Calculated properties

GFN1-xTB (tight binding) gives monoclinic ordered AlAs0.25P0.5Sb0.25 [Cm] a volume of 22.1 Å³ per atom. BLYP predicts that a neutral vacant Zr site (Vac_Zr) (4-fold site) in tetragonal ordered Hf0.25Zr0.5Ti0.25O2 [I-4] (24-atom supercell) has a net spin moment of the cell of 4 μB and a largest spin moment on one atom of 0.579 μB. LDA gives a neutral vacant Ga site (Vac_Ga) in a sheet of GaSe (Ga-rich, in-plane εxx = εyy = -0.8%, 36 atoms per cell) (remark: doubtful: it includes the strain energy of another functional's geometry) a formation energy of 2.82 eV. r2SCAN gives tetragonal RuRh [P4/mmm] a volume of 13.6 Å³ per atom.